formula & symmetry & method & remark & formation energy [eV per atom] \\
\hline
Y3Ga & Pm-3m, cubic & PBEsol & - & -0.27 \\
Ru2Al3 & P-3m1, trigonal & PET-MAD-S 1.6 (machine-learned potential) & - & -0.48 \\
NbRh & Pm-3m, cubic & RPA@PBEsol & doubtful: it includes the strain energy of another functional's geometry & -0.21 \\
V3S2 & I4/mmm, tetragonal & optB88-vdW & - & -0.83 \\
BaLaAuO4 & I4mm, tetragonal & HSE06 & - & -1.88 \\
HfSb2 & P4/nmm, tetragonal & HSE06 & - & -0.45 \\
In3AlP3As & Amm2, orthorhombic & r2SCAN & - & -0.45 \\
Cs4Mg2Zn2As3P & Fmm2, orthorhombic & PET-MAD-S 1.6 (machine-learned potential) & - & -0.68 \\
MgCd5Te6 & R3, rhombohedral & PBEsol & - & -0.45 \\
Be2Zn3CdSe2S2Te2 & P1, triclinic & r2SCAN+SOC & - & -0.73 \\
Sc2SnAs & R-3m, rhombohedral & MS-PBEl & - & -1.00 \\
MgZnRb2F6 & Fm-3m, cubic & PBEsol & - & -2.90 \\
RhPt2Ga2 & P-3m1, trigonal & vdW-DF3-opt1 & - & -0.51 \\
CsK2AgO2 & I4/mmm, tetragonal & LDA & doubtful: it includes the strain energy of another functional's geometry & -1.13 \\
SnMoS4 & R3m, rhombohedral & r2SCAN+D3(BJ) & - & -0.57 \\
AgInSiS4 & I-4, tetragonal & PET-OMat-S (machine-learned potential) & - & -0.53 \\
Cd6STe5 & C222, orthorhombic & LDA & doubtful: it includes the strain energy of another functional's geometry & -0.38 \\
HgCd3S2Se2 & R3m, rhombohedral & r2SCAN & - & -0.65 \\
Ca4In & I4/m, tetragonal & PBEsol & - & -0.21 \\
RbCa4P2As & P4/mmm, tetragonal & HSE06 & - & -0.96 \\
NaLiHfF6 & P312, trigonal & PBEsol & - & -3.40 \\
Cd6HfO8 & Fm-3m, cubic & r2SCAN+D3(BJ) & doubtful: it includes the strain energy of another functional's geometry & -1.72 \\
CuGaAl & F-43m, cubic & r2SCAN+rVV10 & - & -0.16 \\
PbAgO2 & P4/mmm, tetragonal & PBEsol & - & -0.54 \\